Compound & Symmetry & System & Method & Remark & Result \\
\hline
dissociative electron attachment to gas-phase TiCl₄(OH₂) producing TiCl₄⁻ and H₂O & - & - & ωB97M-V//ωB97X-D3(BJ) & not checked against measurements & thermochemical reaction threshold ΔE(0 K) -2.79 eV \\
clean Al(111) surface & - & N atom (bonded to 2 C and Hf; one of 2 alike) of intact adsorbed Hf(NMe2)4, areal coverage of 0.91 per square nanometer & r²SCAN ΔSCF on r²SCAN+rVV10 geometries & its lab check passed, but had no case like this; the hole is probably overscreened in this small cell; a charge-transfer final state, so the main line may lie higher & binding energy of the N 1s photoemission line (zero at the Fermi level, calibrated using one measured line) 398.61 eV \\
perovskite SrTiO₃:Ba (4 Ba_Sr per 8 f.u.) & - & one quasi-random cell, (001) film clamped to the lattice of SrVO3, space group P42mc, pseudocubic axes a ≤ b & LDA & not checked against measurements; for one orientation of the dopants & unit cell parameter a 3.776 angstrom; lattice constant b 3.776 angstrom; cell length c 4.104 angstrom; volume per f.u. 58.52 Å^3; average M–X–M angle between connected octahedra 169.2 ° \\
polar orthorhombic (Pca21) ZrO2 with Pb on 3.12% of the cation sites and compensating vacancies on 1.56% of the O sites & - & stress-free, one quasi-random Zr31PbO63 cell & r²SCAN+rVV10 & not checked against measurements & Hill bulk modulus, BH 197 GPa; isotropic aggregate shear modulus, (GV + GR)/2 103 GPa \\
MoO₂I₂* → MoO₂I* + I* on Mo(110) already carrying 8.9 × 10¹⁴ C adatoms/cm² & - & periodic surface cell of 1.12 square nanometres & harmonic transition-state theory on RPBE//rev-vdW-DF2 & the surface itself rearranges; the layer rearranges into a higher form than its reference, and a lower one may exist; it may split as it lands; the layer has a lower arrangement that the search missed; may include a further rebuilding of the surface & log₁₀ of the forward rate constant kf (s⁻¹) at 200 °C 11.8; log₁₀ of the forward rate constant kf (s⁻¹) at 300 °C 11.9; log₁₀ of the forward rate constant kf (s⁻¹) at 400 °C 12.0 \\
aqueous half-reaction [VCl(H2O)5]²⁺ + e⁻ ⇌ [VCl(H2O)5]⁺ & - & - & r²SCAN-D4/SMD//B3LYP-D4 with no outer waters and a literature proton hydration energy & the same calculation in ωB97M-V/SMD missed its lab check; the method's mean absolute error on like measurements is 0.26 V & standard electrode potential relative to the standard hydrogen electrode (SHE) 0.07 V \\
the aqueous equilibrium [VO2(H2O)4]⁺ + H3PO4 ⇌ [VO2(H3PO4)(H2O)3]⁺ + H2O & - & ligand, in any protonation state: phosphate & ωB97M-V/C-PCM//B3LYP-D4 with no outer waters & not checked against measurements, and ωB97M-V/SMD's mean absolute error on binding constants is 8.1 log units & log10 equilibrium constant (25 °C) 1.5 \\
freestanding (100)-oriented monoclinic ZrO₂ (P21/c) thin film with a thickness of 6 cation layers & - & adsorbate density 2 H₂O/28 Å² on each face & r²SCAN on r²SCAN+rVV10 geometries & the same calculation in r2SCAN+rVV10 missed its lab check & E_surf (mean of both faces, relative to the crystal and free H2O at 0 K) -0.13 J/m²; ΔE_ads per H₂O vs. the bare slab (exothermic if negative) -1.606 eV \\
amorphous InGaZnO4 of low density (5.24 g/cm³) & - & O atom (bonded to 2 In and 1 Ga; 2.93 Å from the defect) at interstitial H (charge -1; as H on metal; nearest metals Zn at 1.7 Å, Zn at 1.8 Å, Zn at 3.5 Å, Ga at 3.6 Å and In at 3.7 Å) & LAK on r²SCAN geometries & such values missed their lab check; a learned potential made the glass; usually not the lowest form at this charge; includes a lasting rearrangement of the glass & C_Q(¹⁷O) 4.64 MHz \\
one Cl2 molecule on free-standing pristine hexagonal bilayer SiO2 & - & at the transition state for passing through & r²SCAN+rVV10 & - & center-of-mass distance from the midplane of the sheet 1.10 angstrom; acute angle between the molecule's axis and the sheet's normal 0 degrees; Bader charge of the molecule -0.01 e; shortest Cl(molecule)–O(sheet) distance 2.75 angstrom; shortest Cl(molecule)–Si(sheet) distance 3.13 angstrom; Cl-Cl bond length in the molecule 1.977 Å \\
a-In-Ga-O (cation ratio In:Ga = 1:5) & - & O atom (bonded to 3 Ga at 1.86 to 2.10 Å), no defects, quench #2 & r²SCAN with semicore states & such values missed their lab check; a learned potential made the glass & C_Q(¹⁷O) 5.36 MHz \\
ScAl7N8 & Cm & As on Sc's site, an ordered alloy & HSE06 & a further charge may be stable & most positive stable charge 2 e; q_min (lowest stable charge state) -2 e \\